{"compound": "gas-phase reaction Pb(OtBu)4 → Pb(OH)(OtBu)3 + Me2C=CH2", "method": "transition-state theory on PBE0-D3(BJ)//ωB97M-V", "remark": "not checked against measurements", "lg(k∞/s⁻¹) at T = 200 °C": -10.3, "lg(k∞/s⁻¹) at T = 300 °C": -5.9, "lg(k∞/s⁻¹) at T = 400 °C": -2.8}
{"compound": "gas-phase reaction TiCl3(O2CH) → TiHCl3 + CO2", "method": "transition-state theory on r2SCAN-D4//PBE0-D3(BJ)", "remark": "not checked against measurements", "lg(k∞/s⁻¹) at T = 200 °C": -3.2, "lg(k∞/s⁻¹) at T = 300 °C": -0.3, "lg(k∞/s⁻¹) at T = 400 °C": 1.7}